{"compound": "tetragonal Au3SnSb2", "space_group": "I4/mmm", "system": "(001) surface plane, outermost layer Au, subsurface Sb", "method": "r2SCAN", "surface energy σ [J/m²]": 0.27}
{"compound": "TlCu6S4", "space_group": "I4/mmm", "system": "(102) surface, ending in half a plane of Cu over S", "method": "r2SCAN", "surface energy σ [J/m²]": 0.36}
{"compound": "orthorhombic SrV3O7", "space_group": "Pmmn", "system": "(001) surface plane, outermost layer Sr, subsurface 2 O, O and 2 V", "method": "r2SCAN+U", "surface energy σ [J/m²]": 0.72}
{"compound": "cubic NaPb3", "space_group": "Pm-3m", "system": "(110) surface plane, outermost layer half a plane of Pb, subsurface NaPb", "method": "r2SCAN", "surface energy σ [J/m²]": 0.35}
{"compound": "YWN3", "space_group": "P21/m", "system": "(10-1) surface, ending in N over Y", "method": "r2SCAN", "surface energy σ [J/m²]": 1.22}
{"compound": "orthorhombic Y2Pd", "space_group": "Pnma", "system": "(100) surface plane, outermost layer Y, subsurface Y and Pd", "method": "r2SCAN", "surface energy σ [J/m²]": 1.24}
{"compound": "rhombohedral lanthanum ferrite", "system": "(10-11) surface plane, outermost layer half a plane of LaO, subsurface O", "method": "r2SCAN+U", "surface energy σ [J/m²]": 1.43}
{"compound": "rhombohedral Mn3WO6", "space_group": "R-3", "system": "(01-12) surface plane, outermost layer MnO2, subsurface Mn", "method": "r2SCAN+U", "surface energy σ [J/m²]": 0.92}